Calculated properties

PET-OMat-S (machine-learned potential) gives GaAl2BSb4 [R3m] a bulk modulus K of 54 GPa.
LDA predicts that rhombohedral Lu2RuNi3 [R-3m] has a mean density of states in a window of roughly ±0.2 eV centred on EF of 0.955 states/eV per atom.
PBEsol+D3 gives rhombohedral CsKIn2Cl6 [R3] a me* of 0.42 m0.
BLYP+D3(BJ) predicts that tetragonal Rb2PBr5 [I4mm] has a θD^el of 160.8 K.
HSE06 gives trigonal YHf2N3 [P-3m1] (remark: without LO-TO splitting) a highest-frequency Γ mode without LO–TO splitting of 532 1/cm.
r2SCAN+rVV10 gives orthorhombic ordered Nb0.5Ta0.5Al [Cmmm] a mean density of states in a window of roughly ±0.2 eV centred on EF of 0.433 states/eV per atom.
r2SCAN+D3(BJ)+SOC gives HfZnBi [I4/mmm] (on the lattice of TiZnBi) a theoretical E_gap of 0.00 eV.
MS-B86bl predicts that tetragonal Sc2ZrZn [P4/mmm] has an E_form of -0.20 eV per atom.